{"compound": "WCl5 on the bare TiN(100) surface", "system": "molecular adsorption, coverage 0.86 nm⁻²", "method": "r²SCAN+rVV10", "shortest bond length between an Cl atom of the adsorbate and an Ti atom of the surface [angstrom]": 2.42, "shortest bond length between an W atom of the adsorbate and an N atom of the surface [angstrom]": 2.15, "largest-magnitude change in W-Cl bond length on adsorption (signed) [angstrom]": 0.192}